Formula & Space group & Theory & Mixing energy relative to VB and TiB in the Cmcm structure [meV per atom] \\
\hline
monoclinic titanium vanadium boride Ti₃VB₄ & Cm, monoclinic & RPA@r2SCAN & -2.562 \\